First-principles data

Formula & Symmetry & measured & Theory & Result \\
\hline
RbIO3 & Cmc21 & RbIO3 (R3m): density = 4.56 g/cm³ & r2SCAN meta-GGA & mass per unit volume 4.62 g cm⁻³; energy above the convex hull of competing phases -114 meV per atom; cohesive energy 3.11 eV per atom \\
trigonal La2I & P-3m1, no. 164 & - & GGA-PBEsol & mass per unit volume 6.40 g cm⁻³; D(E_F) 1.31 per eV per atom \\
orthorhombic Ca3La(BO3)3 & Ama2, no. 40 & - & r2SCAN meta-GGA & net spin moment 0.00 μB/atom \\
Tl4SiS4 & I-4 & - & r²SCAN+rVV10 & shear modulus 9.2 GPa; modulus of elasticity in tension 24.5 GPa \\